titanium monosilicide (space group Pnma), gallium incorporated on the silicon sublattice, rich limits set by the pure elements or spontaneous vacancies, ignoring other compounds | r²SCAN (remark: not checked against measurements) | defect formation energy of dissolved Ga, Ti-rich chemical potentials, bulk Ga reference: -1.08 eV | defect formation energy of dissolved Ga, Si-rich chemical potentials, bulk Ga reference: 0.53 eV
vitreous Zr$_2$Al$_2$O$_7$, one H2 molecule, at one cell's lowest site, centred 1.21 Å from the nearest atom of the undisturbed glass, closest contact H to Al 2.09 Å | PBE0-D3(BJ) on r²SCAN+rVV10 geometries (remark: not checked against measurements; a learned potential made the glass; bonds of the glass change; for the intact gas, which may also react with the glass) | solution energy (relative to the free gas, negative if bound): 0.43 eV
one additional Rh atom in an amorphous SiOₓ network with x = 1.75, charge +3, Fermi level at mid-gap, mean over cells' lowest sites | r²SCAN (remark: not checked against measurements; the glass is a bond-switching model; charge or spin leaves the guest in some cells; an electronic state is unsure) | solution energy relative to bulk Rh: 9.41 eV | solution energy relative to a free Rh atom: 4.01 eV
Ta$_4$N$_3$ (space group I4/mmm), antimony incorporated on the nitrogen sublattice, vacancy-ordered rock-salt structure, the lowest of the inequivalent sites | RPBE on r²SCAN geometries (remark: not checked against measurements) | E$_{sol}$(Sb) vs. bulk Sb and N$_2$: 9.06 eV
rhodium silicide (space group Pnma), calcium incorporated on the rhodium sublattice, rich limits set by the pure elements or spontaneous vacancies, ignoring other compounds | r²SCAN (remark: not checked against measurements) | defect formation energy of dissolved Ca, Rh-rich chemical potentials, bulk Ca reference: 3.61 eV | defect formation energy of dissolved Ca, Si-rich chemical potentials, bulk Ca reference: 1.92 eV
molybdenum mononitride (space group Pnma), F bound to the Mo vacancy, F next to 2 Mo and 3 N, host N displaced off the lattice sites, including the vacancy's formation, F taken from F2 gas, removed Mo referred to the pure element | r²SCAN+rVV10 on rescaled r²SCAN geometries (remark: not checked against measurements; the defect's cell may have distorted, which slightly raises its energy) | energy of solution ΔE$_{sol}$ (ZPE not included): 0.55 eV | heat of solution with the ZPE correction calculated in r2SCAN: 0.59 eV
single interstitial Zn atom in a-GeO$_2$, charge 0, mean over cells' lowest sites | HSE06 on r²SCAN geometries (remark: not checked against measurements; a learned potential made the glass) | solution energy relative to a free Zn atom: -1.49 eV
tantalum mononitride (space group P$\bar{6}$2m), sodium interstitial | optB86b-vdW on r²SCAN geometries (remark: not checked against measurements; may not be converged with the cell's size) | solution energy of Na relative to bulk Na: 9.40 eV